Computed values

| Formula | Symmetry | Case | Functional | Remark | Effective mass of electrons [mₑ] |
|---|---|---|---|---|---|
| Sr3MoO6 | P21/c | -2% biaxial strain in the (100) plane | GGA-PBEsol | - | 0.98 |
| FeSn2TaO8 | Immm, #71 | - | r2SCAN+rVV10 | not the ground state; doubtful | 4.29 |
| C18H12P4 | P-1, #2 | - | rev-vdW-DF2 | doubtful | 1.53 |
| CsKSnF6 | P312, #149 | - | TASK | - | 1.19 |
| Li9NSe3 | Pm-3m, #221 | - | HLE16 | - | 0.42 |
| Ag2CdGeS2Se2 | Fmm2 | - | r²SCAN | - | 0.10 |
| H2Ca2O3 | P-3m1 | -1.6% uniaxial strain along [11-20] | HLE17 | doubtful | 0.98 |
| Li4Ta3NbO12 | Im-3m, #229 | - | r²SCAN | doubtful | 0.43 |
| BeAg2GeTe3S | P1, #1 | - | GGA-PBEsol | - | 0.26 |
| BiGaO2S | P4mm, #99 | - | PBEsol+D3(BJ) | - | 0.27 |
| Ti3Pt3Ge2Si | Imm2, #44 | biaxial ε∥ = -1.6%, (001) plane | r²SCAN | - | 0.51 |
| MgSiO3 post-perovskite | Cmcm | - | r2SCAN+D3(BJ) | - | 0.40 |